Computed values

GaN (gallium(III) nitride), Li_Ga-Fe_Ga, charge 0, spin 5/2, about C1 symmetry, nucleus: Fe with 4 N at 1.85 to 1.95 Å, part of the defect and with the most spin
functional: HSE06
remark: transition-metal guests' couplings missed their lab check; the ground state is unsure; may be spin-contaminated; the orbital term is left out, and may be large
⁵⁷Fe hyperfine principal value of smallest magnitude: -11.4 MHz
principal component of the ⁵⁷Fe hyperfine tensor (second largest in magnitude): -11.8 MHz
principal ⁵⁷Fe hyperfine coupling constant of largest magnitude: -14.9 MHz
core-electron contribution to the iron-57 contact hyperfine constant: -25.3 MHz